With r2SCAN+rVV10, we obtain for 39.2B₂O₃–27.5Al₂O₃–33.3SiO₂ glass (mol%) (remark: a learned potential made the glass) an electronic contribution to the dielectric constant of 2.32 and a static permittivity ε_s of 4.87.
With r2SCAN+rVV10, we obtain for 76.5HfO₂–16.7Al₂O₃–6.8La₂O₃ glass (mol%) (remark: a learned potential made the glass) an electronic contribution to the dielectric constant of 3.99 and a static permittivity ε_s of 17.1.
Calculations on amorphous Hf60Sr35Sc5 oxide with r2SCAN+rVV10 (remark: a learned potential made the glass) yield an electronic contribution to the dielectric constant of 3.78 and a static permittivity ε_s of 16.2.
Calculations on Ti₃₃.₃₃O₆₆.₆₇ glass with r2SCAN+rVV10 (remark: a learned potential made the glass) yield an electronic contribution to the dielectric constant of 5.67 and a static permittivity ε_s of 31.5.
Calculations on Si₂₉In₁₄Te₃₈Se₁₉ glass with r2SCAN+rVV10 (remark: a learned potential made the glass) yield an electronic contribution to the dielectric constant of 8.73 and a static permittivity ε_s of 14.9.
With r2SCAN+rVV10, we obtain for amorphous La45Al39Hf16 oxide (remark: a learned potential made the glass) an electronic contribution to the dielectric constant of 3.72 and a static permittivity ε_s of 17.8.
Calculations on Hf₀.₅La₀.₃₉Si₀.₁₁O₀.₇₇₅N₀.₆₈₇ glass with r2SCAN+rVV10 (remark: a learned potential made the glass) yield an electronic contribution to the dielectric constant of 5.31 and a static permittivity ε_s of 24.3.
With r2SCAN+rVV10, we obtain for amorphous Si30Ge20Se31Te19 (remark: a learned potential made the glass) an electronic contribution to the dielectric constant of 9.28 and a static permittivity ε_s of 13.1.
Calculations on amorphous Si89B11 oxynitride with 10% N with r2SCAN+rVV10 (remark: a learned potential made the glass; the cells have voids) yield an electronic contribution to the dielectric constant of 2.31 and a static permittivity ε_s of 4.13.
Calculations on Ge₄₂Se₃₀S₂₈ glass with r2SCAN+rVV10 (remark: a learned potential made the glass) yield an electronic contribution to the dielectric constant of 7.59 and a static permittivity ε_s of 14.1.
With r2SCAN+rVV10, we obtain for 48.5BaO–21.2Al₂O₃–30.3HfO₂ glass (mol%) (remark: a learned potential made the glass) an electronic contribution to the dielectric constant of 3.23 and a static permittivity ε_s of 13.5.
Calculations on 43.9La₂O₃–56.1HfO₂ glass (mol%) with r2SCAN+rVV10 (remark: a learned potential made the glass) yield an electronic contribution to the dielectric constant of 4.26 and a static permittivity ε_s of 24.4.
Calculations on Ge₄₀Si₂₇Se₃₃ glass with r2SCAN+rVV10 (remark: a learned potential made the glass) yield an electronic contribution to the dielectric constant of 11.7 and a static permittivity ε_s of 16.3.
Calculations on amorphous Zr65Ti22Bi13 oxide with r2SCAN+rVV10 (remark: a learned potential made the glass) yield an electronic contribution to the dielectric constant of 5.02 and a static permittivity ε_s of 27.6.
Calculations on 58.7In₂O₃–41.3MgO glass (mol%) with r2SCAN+rVV10 (remark: a learned potential made the glass) yield an electronic contribution to the dielectric constant of 4.21 and a static permittivity ε_s of 14.3.
Calculations on amorphous Ta75Ti15Ba10 oxide with r2SCAN+rVV10 (remark: a learned potential made the glass) yield an electronic contribution to the dielectric constant of 4.31 and a static permittivity ε_s of 21.7.